- Ti$_{2}$NbV$_{2}$Fe (C2/m), -3% equibiaxial strain in (100): HSE06 computed band gap E$_{g}$ 0.00 eV
- K$_{2}$H$_{6}$GeO$_{6}$ (R$\bar{3}$), lattice fixed to that of K$_{2}$H$_{6}$PbO$_{6}$: r²SCAN (remark: without LO-TO splitting) maximum zone-center phonon frequency (no LO-TO splitting) 3673 cm^-1
- Sc$_{6}$O (P$\bar{3}$1m), pressurized to 1 GPa: WC average DOS within approximately ±0.2 eV of the Fermi level 1.524 states/eV per atom
- MgHg$_{3}$S$_{4}$ (P$\bar{4}$3m): HSE06 V/N 25.1 Å³/atom
- NbCuNi6 (Cmmm): r²SCAN+rVV10 V/N 11.3 Å³/atom
- CuAu-ordered CuAlSe$_{2}$, +1.6% uniaxial strain parallel to [110]: r²SCAN+D3(BJ) (remark: without LO-TO splitting) maximum zone-center phonon frequency (no LO-TO splitting) 378 cm^-1
- Rb$_{2}$CdZrO$_{4}$ (I$\bar{4}$): DD-r²SCANH computed band gap E$_{g}$ 5.80 eV
- AlZn3 (R-3m), +3% biaxial strain in the (0001) plane, other dimensions held: r²SCAN average DOS within approximately ±0.2 eV of the Fermi level 0.279 states/eV per atom, ⟨v$_{F}$⟩ 14.38 10⁵ m/s, average in-plane normal stress (+ tensile, − compressive) 4.760 GPa